Calculated properties

Formula	Space group	Method	Result
C8H12Cl2N6O4	No. 15	r2SCAN+rVV10 shifted to the HSE06 gap	theoretical absorption edge offset above E_g 0.07 eV; direct-transition absorption onset at α = 10 × 10⁴ cm⁻¹ 2.59 eV; coefficient of direct absorption for 589 nm light 0.00 per μm; ideal solar conversion efficiency of a 0.5 micron thick PV cell without phonon-assisted absorption 9.9 %
W2AlGe3	P4mm	r2SCAN meta-GGA	Bader volume averaged over W sites 18.5 Å3; Bader volume averaged over Al sites 6.4 Å3; Bader volume averaged over Ge sites 15.5 Å3
BaV10O17	No. 15	r2SCAN+U	modulus of rigidity (G) 89.7 GPa; elastic modulus 230 GPa; lateral contraction ratio ν 0.28; mass per unit volume 5.03 g/cm3; bulk modulus under hydrostatic loading 175 GPa; Ranganathan–Ostoja-Starzewski anisotropy index 0.19
cervantite (antimony(III,V) oxide)	-	r2SCAN meta-GGA	stiffness coefficient c11 210 GPa; stiffness coefficient c12 71.4 GPa; stiffness coefficient c13 37.8 GPa; stiffness coefficient c22 178 GPa; stiffness coefficient c23 59.8 GPa; stiffness coefficient c33 233 GPa
La2Ir2Si2B	C2/m	r2SCAN meta-GGA	Si 3p electron count per atom (filled states) 2.8; mean energy of the filled silicon 3p states measured from the Fermi level -3.37 eV; B 2p electron count per atom (filled states) 2.3; mean energy of the filled boron 2p states measured from the Fermi level -3.69 eV
Fe2CoPt9	P4/mmm	r2SCAN meta-GGA	theoretical band gap E_g 0.00 eV
Mg3Rh4Si	No. 166	r2SCAN meta-GGA	stiffness coefficient c11 268 GPa; stiffness coefficient c12 104 GPa; stiffness coefficient c13 95.6 GPa; stiffness coefficient c33 294 GPa; stiffness coefficient c44 84.4 GPa; stiffness coefficient c14 3.1 GPa
Ba2MgSe3	No. 62	r2SCAN+rVV10	heat of formation -2.10 eV per atom